Simulation summary

r2SCAN+D3(BJ) gives an atomically thin sheet of 1T-tantalum ditelluride in P-3m1, trigonal (2-layer) a near-Fermi-level density of states (DOS, window half-width ≈ 0.2 eV) of 0.583 states/eV per atom.
r2SCAN meta-GGA predicts that TaCu2Al in P4mm has a near-Fermi-level density of states (DOS, window half-width ≈ 0.4 eV) of 0.360 states/eV per atom.
vdW-DF-C09 gives O substituting for N (3-fold site) in W2N3 in P63/mmc (1 in 24) (remark: doubtful: it includes the strain energy of another functional's geometry) a substitutional energy of -2.78 eV.
r2SCAN meta-GGA gives the (101) facet of intermetallic Fe5Pt4Pd in P4/mmm, tetragonal (10.6 Å thick film) a surface energy σ of 2.13 J/m².
vdW-DF2 predicts that Mg on the K site (MgK) in KCdN3O6 in R3, rhombohedral (1 out of 4) has a net spin magnetisation per cell of 0.998 μB and a maximum spin magnetic moment on a single atom of 0.146 μB.
PBEsol+D3 gives an atomically thin sheet of 2H-tin disulfide in P-3m1, trigonal (2-layer) a calculated electronic band gap of 1.29 eV. As measured, SnS2 (P-3m1) has a band gap of 2.27 eV (monolayer).
HSE06+D3(BJ) predicts that an atomically thin sheet of NbGeTe4 in Cmc2_1, orthorhombic (2-layer) has a calculated electronic band gap of 0.00 eV.
HSE06 hybrid DFT gives the (100) facet of strontium lanthanum nickel oxide (SrLaNiO4) in I4mm, tetragonal (9.5 Å thick film) a magnetic moment per atom of 0.14 μB/atom.